Simulation summary

Task: estimate the r²SCAN result for tetragonal AsKMg in No. 129.
Answer: calculated band gap 1.80 eV